First-principles data

When Cl6 Rb3 Y1 in R-3, no. 148 (lattice parameters set to Rb<sub>3</sub>YBr<sub>6</sub> values) is calculated with LDA, the frequency of the lowest Γ-point optical mode (negative values denote imaginary frequencies) is 54.36 cm⁻¹.
We ran LDA on As4 O7 in P-1, no. 2 (remark: doubtful: it includes the strain energy of another functional's geometry) and found that its heat of formation is -1.2 eV atom⁻¹.
When Cr1 Cu1 Te4 in P2/m, no. 10 ((100) biaxial strain, ε = -1.5%) is calculated with HSEsol, the V/N is 25 Å³/atom.
We ran r²SCAN+rVV10 on ordered Sn<sub>0.75</sub>Si<sub>0.25</sub>O<sub>2</sub> in Immm, no. 71 and found that its V/N is 11 Å³/atom.
We ran HSE12+SOC on Al2 Ba1 O9 Sr2 Zr1 in P-3m1, no. 164 ((0001) biaxial strain, ε = +1%) and found that its V/N is 12 Å³/atom.
We ran HSE06 on MgY2SiO6 in I4/m (on the lattice of MgLa2SiO6) and found that its ⟨d<sub>NN</sub>⟩ is 1.942 angstrom and its mean distance between the yttrium site and the 12 closest atoms is 2.705 angstrom.
We ran PET-MAD-S 1.6+D3(BJ) (machine-learned potential) on ordered AlAs<sub>0.4</sub>P<sub>0.6</sub> in R3m, no. 160 ((0001) biaxial strain, ε = -1.5%) and found that its E(ε) − E(0) is 5.311 meV per atom and its average in-plane stress (tensile positive) is -2.757 GPa.
When rocksalt CaO ([110] axis strained uniaxially by -1.6%) is calculated with LDA, the frequency of the lowest Γ-point optical mode (negative values denote imaginary frequencies) is 280.9 cm⁻¹, the mean electronic dielectric constant ε<sub>∞</sub> is 3.887 and the zero-frequency electronic refractive index (directional average) is 1.972. In the lab, unstrained CaO (NaCl type, Fm-3m) shows an electronic permittivity of 3.28. In the lab, unstrained CaO (cubic, Fm-3m) shows a refractive index of 1.837 (293 K).